Computed values

OH-terminated amorphous HfO$_2$ (6.7 OH nm⁻²), S atom (bonded to O of the surface) of adsorbed atomic S, θ = 0.84 nm⁻² by PBEsol ΔSCF on r²SCAN+rVV10 geometries (remark: not checked against measurements; one small patch, and a learned potential made the glass; a bond of the surface opens) => S 2p3/2 core-level shift with respect to S bound to 2 H atoms in gaseous H$_2$S -2.89 eV